Computed values

Task: estimate the r2SCAN result for Nb substituting for Ta in TaV2Si6 in C222 (1 in 4).
Answer: lattice parameter a 4.652 Å, lattice constant b 7.983 Å, lattice parameter c 6.405 Å, ⟨d⟩ from the doped site to its 10 NNs 2.637 Å and relative change in volume per atom 0.081 %